According to r²SCAN on HSE06 geometries, V_Al in theta-Al2O3 (charge 0, spin 3/2, on the Al site with 4 O at a mean 1.77 Å, about C2 symmetry, nucleus: Al with 6 O at 1.85 to 2.02 Å, 1.9 Å from the atom with the most spin, mean of 4 alike) (remark: the ground state is unsure; the isotropic part lacks core polarization) has an isotropic ²⁷Al HFCC of -8.17 MHz and a ²⁷Al anisotropic hyperfine constant b (A∥ = a + 2b) of 0.35 MHz.
According to HSE06 hybrid DFT, the V_Al–H_i complex in w-AlN (charge -1, spin 1/2, about Cs symmetry, nucleus: Al with 4 N at 1.87 to 1.93 Å, 1.87 Å from the atom with the most spin, mean of 2 alike) (remark: the isotropic part lacks core polarization) has an isotropic ²⁷Al HFCC of -27.5 MHz and a ²⁷Al anisotropic hyperfine constant b (A∥ = a + 2b) of 0.90 MHz.